First-principles data

Compound & Symmetry & System & Functional & Remark & Result \\
\hline
TiMoSe₂Te₂ & P3m1, No. 156 & - & LDA+SOC & - & mean density of states in a window of roughly ±0.4 eV centred on EF 0.431 states/eV per atom \\
ordered BaSe₀.₆S₀.₂Te₀.₂ & Imm2, No. 44 & - & PBEsol & doubtful & electron band mass 0.41 m_e \\
ordered Cd₀.₂₅Zn₀.₇₅Te(010) slab & Cm, No. 8 & 10.9 Å film & PBEsol & - & ionisation energy 5.18 eV \\
MnAlB(010) slab & C2/m, No. 12 & 7.3 Å film & PBEsol & - & magnetic moment per atom 0.30 μ_B/atom \\